Calculated properties

[TASK on r2SCAN+rVV10 geometries] 2H-WSe₂ (space group P63/mmc) with As replacing 1% of the Se atoms (3.2×10²⁰ cm⁻³), neutral dopants periodically arranged in the layered bulk, cell fixed to the undoped r2SCAN+rVV10 one, spin-orbit interaction omitted (remark: not checked against measurements): energy of the conduction valley at 0.25 of the way from K to H relative to the band edge (undoped host) = 0.186 eV, change on doping in the energy of the conduction valley at 0.25 of the way from K to H relative to the band edge = -0.002 eV, depth of the valence valley at K below the valence band edge (undoped host) = 0.222 eV, change on doping in the depth of the valence valley at K below the valence band edge = -0.015 eV
[HSE06 on r2SCAN+rVV10 geometries] 2H-WS₂:P (P63/mmc, 6.25% S-site substitution, [P] = 2.3×10²¹ cm⁻³), neutral dopants periodically arranged in the layered bulk, cell fixed to the undoped r2SCAN+rVV10 one, spin-orbit interaction omitted (remark: not checked against measurements): energy of the conduction valley at 0.25 of the way from K to H relative to the band edge (undoped host) = 0.125 eV, change on doping in the energy of the conduction valley at 0.25 of the way from K to H relative to the band edge = -0.014 eV